Calculations on 2H-MoTe2 [P63/mmc] (external pressure of 1.5 GPa) with GGA-PBEsol yield an electron effective mass m* of 0.45 m_0.
Calculations on Cd3Al2SiO8 [Cm] with DFT-LDA yield an electron effective mass m* of 0.29 m_0.
With PBE+D3, we obtain for MgO [Fm-3m] (external pressure of 6 GPa) an electron effective mass m* of 0.36 m_0.
Calculations on cubic InAgCs2Br6 with GGA-PBE (remark: doubtful: the gap is so narrow that the bands may be inverted) yield an electron effective mass m* of 0.17 m_0.
Calculations on MoW3Se8 [Pmm2] with rev-vdW-DF2 (remark: doubtful) yield an electron effective mass m* of 0.75 m_0.
With GGA-PBEsol, we obtain for Ca2OF2 [Cmmm] an electron effective mass m* of 0.61 m_0.
Calculations on AlScO3 [R32] with r²SCAN yield an electron effective mass m* of 2.02 m_0.
Calculations on Ga6AlP2As5 [R3m] (+1% uniaxial strain along [0001]) with r²SCAN yield an electron effective mass m* of 0.09 m_0.